Simulation summary

Crystal & System & Theory & Reacting Mo-Cl distance at the transition state [Å] & Reacting Mo-W distance at the transition state [Å] & Reacting Cl-W distance at the transition state [Å] \\
\hline
bare W(110) & reaction MoO2Cl2 → MoO2Cl* + Cl* at a full inhibitor layer of butanal (bound by butanal → C4H7O* + ½ H2; 4.0 per nm²), 1.48 nm² cell & r2SCAN+rVV10 & 2.51 & 3.67 & 3.03 \\